Simulation summary

RhCl(CO)$_2$ adsorbed on Rh(211) with an B precoverage of 10.3 nm⁻², 1.07 nm² cell; rev-vdW-DF2 (remark: it may split as it lands); r(Rh–Cl) within the adsorbate: 2.43 angstrom